Compound & Symmetry & Case & Theory & Remark & Result \\
\hline
monoclinic HfO$_2$ (-111) surface after fluorination (18.3 × 10¹⁴ F atoms/cm²) & - & surface Hf atom (bonded to 3 O and 3 F, and to N of the adsorbate; 2.2 Å below the adsorbate-free surface's top heavy atom) beside intact adsorbed aniline, surface coverage 0.76 nm⁻² & r2SCAN on r2SCAN+rVV10 geometries & the surface is metastable, as it has a lower form; a bond of the surface opens & ground-state Bader charge of Hf 2.65 e \\
HfSiO$_4$ & No. 141 & Mn dopant on a Hf site, lowest-energy structure taken separately for each charge & DFT (r2SCAN) & not checked against measurements & relaxation volume for q = -2, E$_F$ at the VBM 5.6 Å^3; relaxation volume in charge state -2 with the Fermi level at the conduction band minimum -2.4 Å^3 \\
fcc-Rh(111)/bcc-W(110) (2 ML)/fcc-Rh(111) junction & - & films in order from the bottom, supercell of 6/5/6 surface cells, strained ≤ 2.6% to match, close-packed rows of each film at 19° then 19° to those of the film below, no misorientation between the two leads & DFT (r2SCAN) & an idealized interface & areal Bader charge density of the bottom Rh -4.3 e/nm²; tungsten net Bader charge per unit area 8.6 e/nm²; Q$_{Bader}$/A of the upper Rh -4.3 e/nm² \\
D019 Al3Y(0001) with one adsorbed O atom per cell & - & cell cross-section parallel to the surface: 137 Å² & DFT (r2SCAN) & not checked against measurements; includes a change of the whole surface's reconstruction & k∥-conserving fraction of electron reflection 0.58; electron band-switching probability on reflection 0.34 \\
the reaction Ru(hfac)2(CO)2* + H* → Ru(hfac)(CO)2* + Hhfac* on Ru(0001) & - & Hhfac: hexafluoroacetylacetone (enol), hfac: hexafluoroacetylacetonate & r2SCAN+rVV10//rev-vdW-DF2 & the same calculation in rev-vdW-DF2 missed its lab check; only an estimate, as no saddle converged & E$_a$ relative to separately adsorbed reactants 2.10 eV \\
Cu in place of one Si atom 3.5 Å below the Ni-terminated δ-Ni2Si(100) surface & - & axes b < a < c & rev-vdW-DF2 & - & perpendicular height of copper measured from the outermost atoms of the clean surface -3.75 Å; off-site displacement of Cu 0.23 Å; Cu–Ni nearest-neighbour distance 2.36 Å; partial charge on Cu from Bader analysis 0.01 e; maximal displacement magnitude among host atoms 0.26 Å \\
PF$_3$ on Mo(110) with 4.6 preadsorbed N atoms per nm² & - & lateral cell area: 1.75 nm² & rev-vdW-DF2 & this method missed its lab check on clean surfaces; the search may have missed a lower arrangement of the layer & binding energy to the surface (negative if bound) -1.59 eV \\
adsorbed rhodium cluster of 3 atoms on single-layer WS$_2$ & - & lowest-energy isomer identified, without surface reaction & DFT (PBEsol) & the same calculation in r2SCAN+rVV10 missed its lab check & binding energy per atom relative to isolated adatoms (positive = bound) 0.61 eV; dissociation energy for loss of one atom as an isolated adatom 1.05 eV; formation energy per atom relative to the bulk metal 2.49 eV; E$_b$ = (E$_{slab}$ + n E$_{atom}$ − E$_{cluster}$/slab)/n 4.18 eV \\
amorphous gallium zinc oxide with an atomic Ga:Zn ratio of 1:5 & - & O atom (bonded to 4 Zn; 3.56 Å from the defect) at interstitial H (charge +1; as a hydroxyl; nearest metals Zn at 2.4 Å, Zn at 2.4 Å, Zn at 2.6 Å, Zn at 2.8 Å and Zn at 2.8 Å) & LAK on r2SCAN geometries & such values missed their lab check; a learned potential made the glass; includes a lasting rearrangement of the glass & C_Q (e²qQ/h) of ¹⁷O -3.84 MHz \\
amorphous TiO$_2$ with 4.1 OH/nm², functionalized by O-H* + MoOF$_4$ → O-MoOF$_3$* + HF & - & reaction MoOF3* + H2 → MoHOF2* + HF, slab cell with a surface area of 1.46 nm² & r2SCAN+rVV10 & one patch of a glass that a learned potential made & d$_{TS}$(H–F) of the bond formed in the reaction 1.16 Å; d$_{TS}$(Mo–H) of the bond formed in the reaction 1.90 Å; interatomic H–H distance at the TS for a bond that breaks 1.01 Å; Ti–F separation at the saddle point for the bond that breaks 2.18 Å; Mo–F separation at the saddle point for the bond that breaks 2.47 Å; lower bound on the saddle-point imaginary frequency 24 cm-1 \\
Al$_3$Sc & No. 221 & off-center H_Al & RPBE & not checked against measurements & formation energy above that of the most favorable H site, at the Al-rich extreme where the formation energy of a native defect falls to zero 0.94 eV; formation energy above that of the most favorable H site, at the Sc-rich extreme where the formation energy of a native defect falls to zero 0.12 eV; formation energy above that of the most favorable H site, for chemical potentials at the middle of their allowed range 0.50 eV \\
Ga$_2$O$_3$ in the amorphous phase & - & Ga atom (neighbours O at 1.90, 1.93, 1.94, 1.98 and 2.01 Å; nearest metal Ga at 2.81 Å; 5.56 Å from the defect) at interstitial H (charge 0; as a hydroxyl; nearest metals Ga at 2.4 Å, Ga at 2.6 Å, Ga at 2.6 Å, Ga at 3.2 Å and Ga at 3.2 Å) & HSE06 on r2SCAN geometries & a learned potential made the glass; this form is never the stable one in HSE06 & s-orbital spin population in the atom's PAW sphere 0.004 electrons; p-orbital spin population in the atom's PAW sphere 0.002 electrons; d contribution to the atomic spin moment inside the PAW sphere 0.001 electrons \\